r²SCAN on r²SCAN+rVV10 geometries gives a self-supporting (011)-cut sheet of orthorhombic HfO2 (polar space group Pmn2_1, No. 31) made up of 5 layers of cations (orientation referred to a 3.4 Å × 5.1 Å × 3.8 Å cell, in-plane strain ε_xx = ε_yy = +1.5%, uncovered faces) (remark: not checked against measurements; it may have no barrier to the lower form; only metastable) a vacuum level step across the film (positive-polarization side minus negative-polarization side) of 0.00 eV.

PBEsol on r²SCAN+rVV10 geometries gives a Pca2_1 Hf0.5Zr0.5O2 (100) slab in vacuum (4 cation layers) (polar axis: c, ordering: alternate Hf and Zr planes, adsorbate loading per face: 2 H2O per 26 Å²) (remark: not checked against measurements; sensitive to the arrangement of H) a vacuum level step across the film (positive-polarization side minus negative-polarization side) of -0.25 eV.